Crystal & Symmetry & Case & experiment & Method & Remark & Result \\
\hline
PtNi$_{2}$GaAl$_{2}$ & Cmmm, orthorhombic & - & - & PET-OMat-S (machine-learned potential) & - & wavenumber of the lowest-lying optical phonon at the Brillouin zone centre (negative if imaginary) 72.65 1/cm \\
ε-cobalt monosilicide & - & - & - & PBE & - & wavenumber of the lowest-lying optical phonon at the Brillouin zone centre (negative if imaginary) 187.7 1/cm \\
brunogeierite (GeFe$_{2}$O$_{4}$) & - & external pressure of 3 GPa & GeFe2O4 (spinel, Fd-3m) at ambient pressure: a = 8.411 Å (normal spinel); GeFe2O4 (spinel, Fd-3m) at ambient pressure: density 5.51 g/cm³ (X-ray density, natural brunogeierite) & PBE & - & lattice constant a 8.406 Å; density ρ 5.553 g/cm^3; average nearest-neighbor distance 1.887 Å; shortest O nearest-neighbour distance 1.796 Å; d$_{max}$ from O to its first coordination shell 1.796 Å; volume strain ε$_{V}$ -1.653 % \\
AlBNAs & R3m & on the lattice of GaBNAs & - & PBEsol & - & average nearest-neighbor distance 1.803 Å; mean distance between the aluminum site and the 3 closest atoms 1.974 Å \\
Sn$_{4}$SSe$_{2}$Te & Pm, monoclinic & in the unit cell of Ge$_{4}$SSe$_{2}$Te & - & rev-vdW-DF2 & - & average nearest-neighbor distance 2.717 Å; mean distance between the tin site and the 3 closest atoms 2.764 Å \\
NbWSe$_{2}$Te$_{2}$ & P$\bar{6}$m2, hexagonal & under uniaxial strain of -1.5% in the [11$\bar{2}$0] direction & - & r²SCAN & - & DOS within ~0.2 eV of E$_{F}$ 0.557 states/eV per atom \\
SnGe & P6$_{3}$mc, hexagonal & - & - & LDA & - & mean atomic volume 28 Å³ per atom \\
In$_{2}$Ga$_{3}$N$_{5}$ & R3m, rhombohedral & (0001)-plane biaxial strain: +1% & - & PBEsol & - & lattice constant a 3.346 Å; c 40.76 Å; density ρ 6.413 g/cm^3; average nearest-neighbor distance 1.996 Å; shortest In nearest-neighbour distance 2.103 Å; d$_{max}$ from In to its first coordination shell 2.171 Å \\
Au$_{2}$AlSn & P$\bar{6}$m2, hexagonal & -2.25% [0001] uniaxial strain, lateral dimensions fixed & - & PBEsol & - & average nearest-neighbor distance 2.679 Å; shortest Sn nearest-neighbour distance 2.755 Å; d$_{max}$ from Sn to its first coordination shell 2.755 Å \\
VZr$_{3}$S$_{2}$Se$_{6}$ & Pm, monoclinic & - & - & PBE+D3(BJ) & - & net magnetization 0.1 Bohr magnetons per atom \\
copper difluoride (CuF$_{2}$) & - & two-dimensional (2D) nanosheet & - & PBEsol & - & largest local spin magnetic moment μ$_{spin}$ 0.000 Bohr magnetons \\
MgZnO2 & Cmmm & started as Cmmm (form 1) & - & r²SCAN & doubtful: it includes the strain energy of another functional's geometry & heat of formation -2.3 eV atom⁻¹ \\
perovskite caesium cadmium fluoride & - & (001)-plane biaxial strain: -1% & - & PBEsol & without LO-TO splitting & maximum zone-center phonon frequency (no LO-TO splitting) 409 1/cm \\
ST12 germanium & - & - & - & Tersoff (force field) & - & energy relative to the lonsdaleite phase 484.7 meV per atom \\
Fe$_{2}$CoCu & P2/m, monoclinic & - & - & LAK & - & DOS within ~0.2 eV of E$_{F}$ 0.633 states/eV per atom; Fermi-surface average of v$_{F}$ 3.889 10⁵ m/s; spin polarization around the Fermi energy -63.17 %; largest local spin magnetic moment μ$_{spin}$ 2.950 Bohr magnetons \\
Cu2PbNP & P4/mmm & - & - & PET-OMat-S (machine-learned potential) & - & wavenumber of the lowest-lying optical phonon at the Brillouin zone centre (negative if imaginary) -139.7 1/cm \\